Calculated properties

Within DFT (r2SCAN), Al2AsIn2Sb3 [C2] is found to have a calculated Eg of 0.9 eV.
Within DFT (LDA), Ga5AlP4Sb2 [Pmm2] (+0.75% biaxial strain in the (001) plane) is found to have a calculated Eg of 0.3 eV.